## NiSi (nickel monosilicide) (Pnma, #62), [010](101) slip, cut between planes with d = 1.36 Å, axes chosen so that c > a > b
r2SCAN results
remark: not checked against measurements
unstable stacking fault energy γ_usf with relaxation only normal to the slip plane: 1574 mJ/m²
fractional slip displacement at the energy maximum, relaxed only along the plane normal: 0.5
τ_max (relaxed only along the normal): 14.94 GPa

## clean (110) surface of molybdenum, bis(acetylacetonato)dioxomolybdenum adsorbed, A = 1.54 nm² per cell
RPBE//r²SCAN+rVV10 results
remark: not checked against measurements; the adsorbed molecule has a nearly broken bond
molecular E_ads, negative for exothermic adsorption: -2.37 eV

## gas-phase dissociative ionization e⁻ + V(NMe2) → V⁺ + NMe2 + 2 e⁻
ωB97M-V//ωB97X-D3(BJ) results
remark: not checked against measurements; unsure, as CCSD(T) disagrees
thermochemical reaction threshold ΔE(0 K): 9.41 eV

## *CoCl₂ + *H → *CoCl + *HCl on the mixed Co/Si-terminated CoSi₂(110) surface
optB88-vdW//rev-vdW-DF2 results
remark: this method puts whole depositions too far uphill
surface reaction energy ΔE, each adsorbate in its own cell: 0.37 eV